Simulation summary

Calculations on Pd5Ag3 in Cmmm (under uniaxial strain of +0.8% in the [010] direction) with WC yield a calculated Eg of 0.00 eV.
Calculations on In4GaAs3Sb2 in R3m with DFT-PBEsol yield a formation energy of -0.11 eV atom⁻¹.
With DFT (LDA), we obtain for TaRuAs in F-43m (remark: doubtful) a mean clamped-ion dielectric constant of 20.06 and a mean long-wavelength refractive index of 4.479.
Calculations on ordered RbSbS0.5Te1.5 in P1 with DFT (r2SCAN) yield an a-axis lattice constant of 6.645 angstrom, a b-axis lattice constant of 7.072 angstrom, a cell parameter along the c axis of 7.619 angstrom, a mass density of 4.164 g/cc, a mean distance to the closest neighbouring atom of 2.838 angstrom and an average distance between Rb and its 2 nearest neighbours of 3.413 angstrom.
With DFT-PBEsol, we obtain for Cs4AuAgAs2 in C2/m (remark: without LO-TO splitting) a highest phonon wavenumber at q = 0 (without LO–TO splitting) of 216 cm⁻¹.
With SCAN+rVV10, we obtain for ordered AgSi0.5Sn0.5 in P4/mmm (at the lattice parameters of Ag2GaSn) an electronic DOS in a window of about ±0.2 eV centered on the Fermi energy of 0.333 states/eV per atom.
With Stillinger-Weber (force field), we obtain for Hg4SSeTe2 in R3m an arithmetic mean of the Voigt and Reuss shear moduli of 16.23 GPa, a Young's modulus (Voigt–Reuss–Hill average) of 43.82 GPa, a C11 of 70.95 GPa, a C12 of 37.92 GPa, a C13 of 35.85 GPa and a C33 of 77.34 GPa.
Calculations on KGe2H3O5 in P1 with DFT (r2SCAN) yield a mass density of 2.726 g/cc, a mean distance to the closest neighbouring atom of 1.425 angstrom, an a-axis lattice constant of 3.109 angstrom, a b-axis lattice constant of 6.234 angstrom, a cell parameter along the c axis of 8.432 angstrom and an average distance from the K site to its 4 nearest neighbors of 2.635 angstrom.
Calculations on CdAg in R-3m with DFT (r2SCAN) (remark: doubtful: two programs disagree under PBEsol) yield a cell parameter along the c axis of 14.33 angstrom.
With DFT (r2SCAN), we obtain for SrPt4Ag in F-43m a room-temperature resistivity of 25.1 μΩ·cm.
Calculations on LaTlO3 in P6_3/mmc with DFT-PBEsol yield a C33 of 143.9 GPa, a C44 of 46.35 GPa, an isotropic Poisson ratio (VRH) of 0.350, an isotropic aggregate VP of 4.745 km s⁻¹, a shear sound speed (polycrystalline) of 2.278 km s⁻¹ and a Debye temperature from elastic constants of 300.9 K.
Calculations on VPb2I6 in C2/m (at the lattice parameters of VSn2I6) with LC-ωPBE yield a net magnetic moment μ of 0.33 μB per atom.
With hybrid DFT (HSE06), we obtain for SbSO3F in P21/m a calculated Eg^dir of 5.122 eV and a direction-averaged hole mass mh (harmonic mean) of 1.648 mₑ.
With DFT (r2SCAN), we obtain for NbTaV in Imma (remark: without LO-TO splitting) a highest phonon wavenumber at q = 0 (without LO–TO splitting) of 330 cm⁻¹.
With DFT-PBEsol, we obtain for SrCaHgF6 in Imm2 (remark: doubtful) a direction-averaged hole mass mh (harmonic mean) of 3.454 mₑ.
With WC, we obtain for ordered Mg0.4Cd0.6S in Cm a calculated Eg of 1.72 eV.
Calculations on Zr2AuAl3 in R-3m with hybrid DFT (HSE06) (remark: without LO-TO splitting) yield a highest phonon wavenumber at q = 0 (without LO–TO splitting) of 468 cm⁻¹.
Calculations on La3CoSn in Pm-3m with hybrid DFT (HSE06) yield an atomic volume of 29.4 Å³/atom.
With rev-vdW-DF2, we obtain for Cd2SrWO6 in C2/m (remark: doubtful: it includes the strain energy of another functional's geometry) a formation energy of -2.02 eV atom⁻¹.
With DFT-PBEsol, we obtain for FrBa2F5 in I4/mmm an atomic volume of 22.5 Å³/atom.
With PET-OMat-S (machine-learned potential), we obtain for RbLi2AsBr6 in R-3 an atomic volume of 33.6 Å³/atom.
With DFT (r2SCAN), we obtain for Ag3TiAl4 in P4/mmm a mass density of 6.123 g/cc, a mean distance to the closest neighbouring atom of 2.821 angstrom, an a-axis lattice constant of 2.879 angstrom, a cell parameter along the c axis of 15.68 angstrom and an average distance from the Ti site to its 8 nearest neighbors of 2.803 angstrom.
With vdW-DF-cx, we obtain for Hf2VS2Se3Te in Cm an electronic DOS in a window of about ±0.4 eV centered on the Fermi energy of 0.451 states/eV per atom, a DOS spin polarization near EF of 33.08 % and a max. atomic spin moment ms of 1.124 μB.
With HISS, we obtain for Cs2KLa3Te6 in C2/m a calculated Eg^dir of 2.816 eV.
With DFT-PBEsol, we obtain for Tl2CdF4 in I4/mmm a formation energy of -1.86 eV atom⁻¹.
Calculations on ordered Ba0.75Sr0.25GaSi in P-6m2 with DFT (r2SCAN) yield an electronic DOS in a window of about ±0.4 eV centered on the Fermi energy of 0.400 states/eV per atom, a maximum zone-centre phonon frequency ω_max of the modelled cell of 355.3 cm⁻¹ and a formation energy referenced to the P-6m2 phases of SrGaSi and BaGaSi of 7.585 meV atom⁻¹.
Calculations on ordered In0.75Ga0.25P in Amm2 with DFT-PBEsol yield a maximum zone-centre phonon frequency ω_max of the modelled cell of 356.6 cm⁻¹ and a formation energy referenced to the P42/mnm phases of GaP and InP of 19.07 meV atom⁻¹.
Calculations on BaLaAu2Sn2 in P-3m1 with SevenNet-0 (machine-learned potential) yield a frequency of the lowest Γ-point optical mode (negative values denote imaginary frequencies) of 14.99 cm⁻¹.
With PET-MAD-S 1.6+D3(BJ) (machine-learned potential), we obtain for K2GaH5 in P4/mmm a frequency of the lowest Γ-point optical mode (negative values denote imaginary frequencies) of 96.10 cm⁻¹.
With DFT-PBEsol, we obtain for InCuHfSe3 in Cmcm an arithmetic mean of the Voigt and Reuss shear moduli of 25.68 GPa, a Young's modulus (Voigt–Reuss–Hill average) of 64.02 GPa, an isotropic Poisson ratio (VRH) of 0.246, an isotropic aggregate VP of 3.193 km s⁻¹ and a shear sound speed (polycrystalline) of 1.852 km s⁻¹.
With DFT-PBEsol, we obtain for Tl2ZnF4 in I4/mmm a direction-averaged hole mass mh (harmonic mean) of 1.595 mₑ, a C11 of 75.94 GPa, a C12 of 31.73 GPa, a C13 of 30.75 GPa and a C33 of 60.32 GPa.
Calculations on CuAl5 in P-3m1 (at the lattice parameters of AgAl5) with OFR2 yield a calculated Eg of 0.00 eV.